DFT results

cubic scandia in Ia-3, Ag replacing Sc (Ag_Sc), substitutional site 8a, coordination number 6 with O ligands, mean bond length at the site 2.12 Å by r2SCAN → distance from the Ag atom to its nearest neighbour, O (charge +2) 2.02 Å, displacement of the Ag atom from the lattice site (charge +2) 0.02 Å
hydroxylated α-Al2O3(0001) slab carrying 15.3 bridging OH groups per square nanometre, reaction O-H* + GeBr4 → O-GeBr3* + HBr (first ligand exchange), slab area 1.37 nm² per cell by r2SCAN+rVV10 (remark: not checked against measurements) → adsorption energy before reaction (negative if bound) -0.55 eV, reaction energy (from the separated reactants to the separated products) 0.32 eV, reaction energy (from the separated reactants to the separated products, at the best site found) -0.04 eV
interstitial O near the interfaces of ZrO2 over SiO2 on Si(001), 6.5 Å into the Si from interface 1, the upper (001) face of Si against SiO2, bonded to 2 Si at charge 0 by TASK (remark: one site in one model; shallow levels aren't counted) → stable charge across the gap of Si 0.00 e
a 2-atom Ag cluster on W(110), with half a layer of O in threefold hollows (2×1), lowest form found, unreacted with the surface by r2SCAN+rVV10 (remark: this method missed its lab check) → binding energy per atom against isolated adatoms (positive if bound) 0.11 eV, energy to detach one atom as an isolated adatom 0.23 eV, energy per atom relative to the bulk metal 0.55 eV, binding energy per atom against free atoms (positive if bound) 2.63 eV
amorphous Ga2O3 (a-Ga2O3), Ga atom (bonded to 5 O at 1.90 to 1.93 Å), quenched sample no. 7, free of defects by LAK on r2SCAN geometries (remark: such values missed their lab check; a learned potential made the glass) → quadrupole coupling C_Q of ⁷¹Ga -15.6 MHz
Sc-substituted anatase TiO2 with 2 Sc on the Ti sublattice and 1 vacancy on the O sublattice per 12 f.u., relaxed to zero stress, lowest-energy configuration sampled, SG P1, axes as in ideal anatase, a ≤ b by LDA (remark: the same calculation in r2SCAN+rVV10 missed its lab check; the cell is polar, so this may be a frozen ferroelectric's response) → soft-mode share of the ionic permittivity along c 0.22
uncovered (100) face of copper, Sn atom (in C6H18N3Sn; bonded to 3 N, and to 2 Cu of the surface) of reacted Sn(NMe2)4 (split into C6H18N3Sn (on Cu) and C2H6N (on Cu)), at a coverage of 0.99/nm² by r2SCAN ΔSCF on r2SCAN+rVV10 geometries (remark: not checked against measurements; other products may be lower) → core-level Sn 3d5/2 binding-energy shift (relative to Sn bonded to 4 N in gaseous Sn(NMe2)4, after adding the adsorbate-free surface's work function) -1.45 eV, initial-state part of the Sn 3d5/2 shift (relative to Sn bonded to 4 N in gaseous Sn(NMe2)4, after adding the adsorbate-free surface's work function) 0.87 eV, final-state (screening) part of the Sn 3d5/2 shift (relative to Sn bonded to 4 N in gaseous Sn(NMe2)4, after adding the adsorbate-free surface's work function) -2.32 eV
a-In–Ga–Zn–O with cation ratio In:Ga:Zn = 1:1:4, H atom (neighbours Zn at 1.58 Å (which has 3 O), Zn at 1.70 Å (4 O); nearest O at 2.24 and 2.53 Å) at an O vacancy with one H 4.2 Å away (charge -1; as H on metal; the missing O was bonded to 4 Zn; the metals nearest to the vacant site are Zn at 1.5 Å, Zn at 1.7 Å, In at 2.1 Å, Zn at 2.7 Å and Zn at 3.3 Å) by LAK on r2SCAN geometries (remark: such values missed their lab check, which had only other elements; a learned potential made the glass; it may ionize in a larger cell; metals trap two of the electrons, and in HSE06 such forms are almost never as stable as charge +1) → quadrupole coupling C_Q of ²H 0.069 MHz, field-gradient asymmetry η 0.53
Ti2N in P42/mnm, anti-rutile-type structure, in shear on (010) along [001], other stresses relaxed by r2SCAN (remark: not checked against measurements) → engineering shear strain at the peak stress 17.5 %
a-In–Ga–Zn–O with cation ratio In:Ga:Zn = 2:3:1, In atom (neighbours O at 2.07, 2.09, 2.19, 2.20 and 2.21 Å; nearest metal Ga at 3.22 Å; 1.98 Å from the defect) at an O vacancy (charge +2; the missing O was bonded to 1 In and 2 Ga; nearest metals Ga at 2.0 Å, In at 2.0 Å, Ga at 3.0 Å, Ga at 3.1 Å and Ga at 3.5 Å) by LAK ΔSCF on r2SCAN geometries (remark: not checked against measurements; a learned potential made the glass; without the cell's charged background, about 0.2 eV higher per unit of positive charge) → core-level In 3d binding-energy shift (relative to its element's mean in the defect-free film) 0.40 eV
amorphous In-Zn oxide (In:Zn = 1:5), O atom (neighbours Zn at 1.93 Å (which has 4 O), Zn at 1.97 Å (4 O), Zn at 2.03 Å (4 O), In at 2.14 Å (5 O); 2.63 Å from the defect) at interstitial H (charge -1; as H on metal; nearest metals In at 1.8 Å, Zn at 1.8 Å, Zn at 2.8 Å, Zn at 2.9 Å and Zn at 3.0 Å) by LAK on r2SCAN geometries (remark: such values missed their lab check; a learned potential made the glass; usually not the lowest form at this charge; the sign means little, as η is near 1) → quadrupole coupling C_Q of ¹⁷O -1.34 MHz, field-gradient asymmetry η 0.98
Ge(111), with one H on each top Ge atom, etch step (*Ge)GeCl3 + Cl(g) → *Ge• + GeCl4(g) (Cl• breaking the last Ge-Ge back bond), 1.25 nm² cell by r2SCAN+rVV10 (remark: its electronic state is in doubt; the saddle covers only a later part of the step) → zero-point correction to the activation barrier (from the start of the path) -0.01 eV